| Crystal | Symmetry | Case | Functional | Remark | Energy of formation [eV] |
|---|---|---|---|---|---|
| Fe₃GeTe₂ (iron germanium telluride) | P6₃/mmc | neutral vacancy on the Te sublattice (V_Te), 36-atom supercell, referenced to the pure elements | r2SCAN+D3(BJ) | - | 1.8 |
| Ga₅AlP₃Sb₃ | Pmm2 | neutral antisite Al on the P sublattice (Al_P) (site 3 of 3), 24-atom supercell, referenced to the pure elements | PET-OMat-S (machine-learned potential) | - | 2.7 |
| Hf₂Zr₂CN₃ | R3̄m | neutral vacancy on the Hf sublattice (V_Hf), 32-atom supercell, referenced to the pure elements | revTPSS | doubtful: it includes the strain energy of another functional's geometry | 3.2 |
| La₂H₂Cl₃I | P3m1 | neutral F interstitial defect (Fᵢ), 32-atom supercell, referenced to the pure elements | rVV10 | - | -1.8 |
| ordered SnGe₁.₅Si₀.₅N₄ | R3m | neutral H interstitial defect (Hᵢ), 28-atom supercell, referenced to the pure elements | PBEsol | - | 1.2 |
| MgPtCu₄ | F4̄3m | neutral antisite Cu on the Mg sublattice (Cu_Mg), 24-atom supercell, referenced to the pure elements | PBEsol | - | 1.5 |
| ordered PbCd₃Se₂.₅Te₁.₅ | P1 | neutral vacancy on the Te sublattice (V_Te) (site 3 of 3), 32-atom supercell, referenced to the pure elements | SCAN+rVV10 | doubtful: it includes the strain energy of another functional's geometry | 2.4 |
| TaNb2MoS8 | Pmm2 | neutral Nb vacancy (site 1 of 2), 24-atom cell, from the pure elements | WC | doubtful: it includes the strain energy of another functional's geometry | 5.9 |
| Mg3Y3PdGa2 | P31m | neutral Ga-on-Mg antisite, 27-atom cell, from the pure elements | rMS-RPBEl | doubtful: it includes the strain energy of another functional's geometry | -0.8 |
| In₂Al₄N₃P₃ | P3m1 | neutral vacancy on the N sublattice (V_N) (site 2 of 3), 48-atom supercell, referenced to the pure elements | PBEsol | - | 2.2 |
| CuIn | P6₃/mmc | neutral B interstitial defect (Bᵢ), Cu-rich limit, 24-atom supercell | optB88-vdW | doubtful: it includes the strain energy of another functional's geometry | 1.5 |
| Ti₆In₂N | P3̄m1 | neutral O interstitial defect (Oᵢ), 27-atom supercell, referenced to the pure elements | MACE-MPA-0 (machine-learned potential) | - | -3.9 |
| La₂NiZnO₆ | C2/m | neutral vacancy on the O sublattice (V_O) (5-fold site), 40-atom supercell, referenced to the pure elements | PBEsol | doubtful | 2.5 |
| Zr4Co7Ge6 | Im-3m | neutral Co vacancy (4-fold site), 34-atom cell, from the pure elements | HSE06 | doubtful: it includes the strain energy of another functional's geometry | 1.2 |
| lithium tetrahydridoborate phase III | - | neutral vacancy on the Li sublattice (V_Li), 48-atom supercell, referenced to the pure elements | HSE06 | doubtful: it includes the strain energy of another functional's geometry | 5.3 |
| Hf3N | P6322 | neutral N vacancy, 24-atom cell, Hf-rich | r2SCAN | - | 0.2 |
| Hf₂InN | P6₃/mmc | neutral interstitial In (Inᵢ), 32-atom supercell, referenced to the pure elements | HSE06 | doubtful: it includes the strain energy of another functional's geometry | 5.4 |
| HfPd₄Te₅Se₅ | P3m1 | neutral vacancy on the Te sublattice (V_Te) (site 3 of 5), 45-atom supercell, referenced to the pure elements | rev-vdW-DF2 | - | 0.9 |
| CsO₄Br | I4₁/amd | neutral vacancy on the O sublattice (V_O), 24-atom supercell, referenced to the pure elements | SCAN | doubtful: it includes the strain energy of another functional's geometry | -0.5 |
| Cs₂Ag₂HfSe₄ | C222 | neutral vacancy on the Cs sublattice (V_Cs), 36-atom supercell, referenced to the pure elements | PBEsol | - | 3.1 |
| Nb₈Al | Fmmm | neutral vacancy on the Nb sublattice (V_Nb) (next to 1 Al and 13 Nb), Al-rich limit, 36-atom supercell | SG4 | doubtful: it includes the strain energy of another functional's geometry | 3.2 |
| K₄CdCl₆ (tetrapotassium cadmium hexachloride) | R3̄c | neutral interstitial Cd (Cdᵢ), 44-atom supercell, referenced to the pure elements | PET-OMat-S (machine-learned potential) | - | 1.8 |
| Au₁₂Ag₃Cu | P4/mmm | neutral antisite Cu on the Ag sublattice (Cu_Ag) (site 1 of 2), 32-atom supercell, referenced to the pure elements | BEEF-vdW | doubtful: it includes the strain energy of another functional's geometry | -0.1 |
| WPd6Zn | P4/mmm | neutral W vacancy, 32-atom cell, from the pure elements | PET-OMat-S (machine-learned potential) | - | 1.1 |
| InGa₂Al₄P₇ | Imm2 | neutral vacancy on the Ga sublattice (V_Ga) (site 1 of 2), 28-atom supercell, referenced to the pure elements | PET-OMat-S (machine-learned potential) | - | 2.9 |
| Pt₃Cu₂Al₃ | P4mm | neutral vacancy on the Al sublattice (V_Al) (next to 4 Al, 4 Cu and 4 Pt), 32-atom supercell, referenced to the pure elements | TM | doubtful: it includes the strain energy of another functional's geometry | 2.0 |
| TiNbRu₆ | P4/mmm | neutral antisite Ru on the Nb sublattice (Ru_Nb), 32-atom supercell, referenced to the pure elements | PET-MAD-S 1.6 (machine-learned potential) | - | 1.3 |
| ordered Cd₀.₁₂₅Zn₀.₈₇₅S₀.₇₅Te₀.₂₅ | P3m1 | neutral vacancy on the S sublattice (V_S) (site 6 of 6), 48-atom supercell, referenced to the pure elements | PET-OMat-S (machine-learned potential) | - | 3.4 |
| Cs₄Ag₂PBi | Amm2 | neutral interstitial Cs (Csᵢ), 32-atom supercell, referenced to the pure elements | r2SCAN | doubtful | 1.9 |
| ordered In₀.₅Al₀.₅Sb | P4̄m2 | neutral antisite Sb on the Al sublattice (Sb_Al), 32-atom supercell, referenced to the pure elements | SOGGA11 | - | 2.2 |
| HfZrW2C4 | C2/m | neutral Hf vacancy, 32-atom cell, from the pure elements | PET-MAD-S 1.6 (machine-learned potential) | - | 4.4 |
| ordered BaIn₃.₅Al₀.₅ | P4̄m2 | neutral vacancy on the Ba sublattice (V_Ba), 30-atom supercell, referenced to the pure elements | LDA | doubtful: it includes the strain energy of another functional's geometry | 3.3 |